Computed values

According to RPBE//rev-vdW-DF2, H2O on Br-precovered Mo(321) (6.3 Br/nm²) (1.11 nm² surface supercell) (remark: the same calculation in rev-vdW-DF2 missed its lab check on clean surfaces) has an adsorption energy (negative values indicate binding) of -0.06 eV and an adsorption energy penalty vs. the clean surface (positive = weaker binding) of 0.41 eV.